Computed values

Y3Sb2Se (Immm) was studied in r2SCAN+rVV10, where its mean Bader basin volume (Y) equals 16.6 Å³, its mean Bader basin volume (Sb) equals 41.0 Å³ and its mean Bader basin volume (Se) equals 34.0 Å³. In2Ga9Al (P4/mmm) was studied in r²SCAN, where its mean Bader basin volume (In) equals 24.1 Å³, its mean Bader basin volume (Ga) equals 19.2 Å³ and its mean Bader basin volume (Al) equals 12.8 Å³. Within r²SCAN, Co2Rh5Ir3 (C2/m) is found to have a mean Bader basin volume (Co) of 10.1 Å³, a mean Bader basin volume (Rh) of 13.8 Å³ and a mean Bader basin volume (Ir) of 15.0 Å³. Within r²SCAN, Y4Zn2S (C2/m) is found to have a mean Bader basin volume (Y) of 20.2 Å³, a mean Bader basin volume (Zn) of 32.7 Å³ and a mean Bader basin volume (S) of 26.9 Å³. Within r2SCAN+rVV10, C16H16O5S (P-1) is found to have a mean Bader basin volume (C) of 10.0 Å³, a mean Bader basin volume (H) of 6.4 Å³, a mean Bader basin volume (O) of 16.3 Å³ and a mean Bader basin volume (S) of 5.5 Å³. Within r²SCAN, SrZr(PO4)2 (P-1) is found to have a mean Bader basin volume (Sr) of 17.6 Å³, a mean Bader basin volume (Zr) of 9.9 Å³, a mean Bader basin volume (P) of 2.8 Å³ and a mean Bader basin volume (O) of 15.5 Å³. Within r²SCAN, BaCuAlGe2 (I-4m2) is found to have a mean Bader basin volume (Ba) of 25.0 Å³, a mean Bader basin volume (Cu) of 16.5 Å³, a mean Bader basin volume (Al) of 10.2 Å³ and a mean Bader basin volume (Ge) of 26.8 Å³. FeGeIrO6 (P-31c) was studied in r2SCAN+U, where its mean Bader basin volume (Fe) equals 7.9 Å³, its mean Bader basin volume (Ge) equals 6.0 Å³, its mean Bader basin volume (Ir) equals 11.2 Å³ and its mean Bader basin volume (O) equals 11.1 Å³.